Ca$_3$TeSe$_2$ in P$\bar{3}$m1 by r2SCAN+rVV10 -> m$_h$ (∥ ab) 0.57 mₑ, m*$_h$,∥c 1.8 mₑ
La$_2$AgGaSe$_5$ in Cmc2$_1$ by r2SCAN+rVV10 -> m*$_h$,∥c 1.0 mₑ, a-axis hole mass m$_h$,a 1.5 mₑ, hole effective mass along the b axis 4.8 mₑ
ScSeO4 in Pc by DFT-r2SCAN -> m$_h$* (20° from a*) 3.2 mₑ, hole eff. mass (20° from c) 6.6 mₑ, hole effective mass along the b axis 16 mₑ
CaMnTi(PO4)3 in Cc by r2SCAN+U -> m$_h$* (5° from a*) 1.4 mₑ, hole eff. mass (5° from c) 3.4 mₑ, hole effective mass along the b axis 3.5 mₑ
US2I2 in C2/m by r2SCAN+rVV10 -> hole effective mass at 4° from the a axis 23 mₑ, hole effective mass m$_h$* at 4° from the (001) normal 45 mₑ
Rb$_4$Sc$_3$PuTe$_8$ in R$\bar{3}$m by r2SCAN+rVV10 -> m$_h$ (∥ ab) 0.41 mₑ, m*$_h$,∥c 5.4 mₑ
AuTaS$_3$ in Pnma by DFT-r2SCAN -> hole effective mass along the b axis 0.93 mₑ, a-axis hole mass m$_h$,a 1.2 mₑ, m*$_h$,∥c 15 mₑ
ordered AgIn$_{0.5}$Ga$_{0.5}$Se$_2$ in I$\bar{4}$ by r2SCAN+rVV10 -> m$_h$ (∥ ab) 0.86 mₑ, m*$_h$,∥c 0.40 mₑ
RuP4 in C2/c by DFT-r2SCAN -> m*$_h$,∥c 0.28 mₑ, hole effective mass along the b axis 0.88 mₑ, a-axis hole mass m$_h$,a 1.0 mₑ
Zr$_3$Pd$_4$Sb$_4$ in I$\bar{4}$2m by DFT-r2SCAN -> m$_h$ (∥ ab) 0.51 mₑ, m*$_h$,∥c 1.6 mₑ
LiCaRuF$_6$ in P$\bar{3}$1c by DFT-r2SCAN -> m$_h$ (∥ ab) 34 mₑ, m*$_h$,∥c 43 mₑ
Ra$_4$LaIr$_3$O$_{12}$ in C2/m by DFT-r2SCAN -> a-axis hole mass m$_h$,a 1.7 mₑ, hole effective mass along the b axis 4.0 mₑ, effective hole mass along the ab-plane normal 16 mₑ